Calculated properties

* Pt3Pd3Ag3CdIn2 (Cmm2): LDA volume 15.9 Å³/atom
* MgZrIrRh (F-43m), on the lattice of MgTiIrRh: r²SCAN phonon-limited resistivity at 300 K 6.3 μΩ cm
* In2AsBi (I-42d): r²SCAN volume 33.1 Å³/atom
* AlB3N3As (R3m): r2SCAN+rVV10 calculated band gap 0.00 eV
* Pd3Cu2Ge (Cmmm), uniaxial [010] strain of -3%, laterally clamped: HSE density of states within about 0.2 eV of the Fermi level 0.195 states/eV per atom, energy relative to the unstrained cell 9.222 meV/atom, uniaxial stress, positive in tension -7.281 GPa
* Ga3AlN3Sb (P3m1): GGA-PBEsol formation energy -0.35 eV/atom
* CaGeP2 (I-42d): HSE calculated band gap 1.52 eV
* IrSbP (P2_1/c), +3% equibiaxial strain in (001): r²SCAN longest distance from P to its first shell of neighbours 2.612 Å, strain normal to the (001) plane -1.367 %
* ZnCd3Se2Te2 (Amm2): GGA-PBEsol mean electron effective mass 0.05 m_e
* Lu3S2 (R-3m): GGA-PBEsol bulk modulus 86 GPa
* FrTl2NbSeS3 (Cm): r²SCAN density 5.497 g/cm³, mean distance to the nearest neighbour 2.631 Å, lattice constant a 8.786 Å, lattice constant b 10.50 Å, lattice constant c 7.050 Å, β of the conventional cell 123.3 °
* Sc2Ag4Cu2B (I4/mmm): MS1 density of states within about 0.2 eV of the Fermi level 0.655 states/eV per atom
* Sr2Hg4AlInSi2 (C2): HSE12 calculated band gap 0.00 eV
* Ni2AuGa (P4/mmm): PET-OMat-S (machine-learned potential) (remark: without LO-TO splitting) highest zone-center phonon frequency 229 cm-1
* RhIn2 (P4/mmm): HSE formation energy -0.50 eV/atom
* InGa (Fd-3m): TM density of states within about 0.2 eV of the Fermi level 0.458 states/eV per atom